First-principles data

Formula  Symmetry  System  experiment  Method  Remark  Result
rock-salt BN  -  -  -  rev-vdW-DF2  -  energy relative to wurtzite 1728 meV per atom
RuCo  Cmmm, No. 65  -  -  DFT-PBE  doubtful: it includes the strain energy of another functional's geometry  ΔHf 0.41 eV per atom
ordered Ge0.5Si0.5O2  Pmma, No. 51  -  -  hybrid DFT (HSE06)  -  calculated band gap 5.81 eV
PbGeSSe  Pmm2  -  -  PET-OMat-S (machine-learned potential)  -  ΔHf -0.34 eV per atom
Pb2TiRuO6  Pmm2  on the lattice of Ba2TiRuO6  -  revTPSS  -  density of electronic states g(E) within roughly 0.2 eV on either side of the Fermi level 0.304 states/eV per atom
Fe4Co3Ni  P4/mmm  P4/mmm order with 33% unlike pairs  -  PET-OMat-S (machine-learned potential)  -  ΔE vs. Im-3m order -3.674 meV per atom
Sr2CaFeO4  Pmmm, No. 47  -  -  SevenNet-0 (machine-learned potential)  -  lowest optical phonon frequency at Γ (imaginary shown as negative) -196.2 cm^-1
SrTiN2  P4/nmm, No. 129  at p = 10 GPa  -  DFT-PBEsol  doubtful  average high-frequency dielectric constant 10.93; orientationally averaged refractive index in the long-wavelength limit 3.306
SbVS4  P-6m2  -  -  rVV10  -  net magnetization 0.15 Bohr magnetons per atom
BiSbSe2Te  R3m, No. 160  ε_biax = +2.4% in the (0001) plane  -  PET-OMAD-S+D3(BJ) (machine-learned potential)  -  energy relative to the unstrained structure 5.323 meV per atom; average in-plane stress (tensile positive) 1.255 GPa
ZrGeO4  I41/a  -1.2% biaxial strain in the (110) plane  -  DFT-PBE  -  calculated Eg (direct) 3.932 eV
cubic LaAlO3  -  -  -  DFT-PBE  doubtful: it includes the strain energy of another functional's geometry  E − E(Imma) 5.75 meV per atom
cubic perovskite SrRuO3  -  at p = 2.5 GPa  SrRuO3 (Pnma) at ambient pressure: band gap 0 eV (a metal, no gap)  DFT-PBEsol  -  calculated band gap 0.00 eV
Hg2NiF4  Imma, No. 74  -  -  PBE+U  -  largest atomic spin magnetic moment 1.830 μB
MoCo2B4  Immm, No. 71  ε_biax = -3% in the (010) plane  -  DFT (r2SCAN)  -  density of electronic states g(E) within roughly 0.2 eV on either side of the Fermi level 0.237 states/eV per atom
ordered In0.25Al0.75N  Cm, No. 8  uniaxially strained by -1.5% along [010]  -  DFT (r2SCAN)  doubtful  harmonic average of the effective mass of holes over crystal directions 0.820 m0
pyrite-type ZnS2  -  -  a = 5.954 Å (pyrite, synthesized under high pressure)  DFT-PBE  -  unit-cell parameter a 5.997 Å; calculated density 3.988 g/cm³; avg. NN distance rNN 2.234 Å
CuGaAsBr  I212121, No. 24  uniaxially strained by -0.75% along [100]  -  DFT-PBE  -  energy relative to the unstrained structure 0.155 meV per atom; applied uniaxial stress (σ > 0 for tension) -0.253 GPa
BaTi2HfO6  P4/mmm, No. 123  at p = 4 GPa  -  MACE-MPA-0 (machine-learned potential)  -  volume 11.9 A^3/atom
ordered InP0.375As0.625  Pm, No. 6  -  -  PBEsol+D3  -  calculated band gap 0.00 eV
In4Ga4SSe7  P3m1, No. 156  +1.5% (0001) biaxial strain, out-of-plane dimension fixed  -  PBE+D3(BJ)  -  energy relative to the unstrained structure 3.159 meV per atom; average in-plane stress (tensile positive) 1.397 GPa
Hf2Ti3C5  R-3m  -  -  DFT-PBE  -  unit-cell parameter a 3.166 Å; unit-cell edge length c 38.55 Å; calculated density 8.344 g/cm³; avg. NN distance rNN 2.227 Å; minimum distance from C to its nearest neighbors 2.203 Å; d_max from C to its first coordination shell 2.283 Å
Au  Fm-3m  -  density 19.3 g/cm³ (pure), a = 4.07 Å (fcc, 298 K)  DFT-PBE  -  calculated density 18.26 g/cm³; avg. NN distance rNN 2.937 Å; unit-cell parameter a 4.153 Å; mean bond length between the Au site and its 12 nearest neighbours 2.937 Å
Fe7Co  Immm, No. 71  -  -  DFT-PBEsol  -  net magnetization 2.21 Bohr magnetons per atom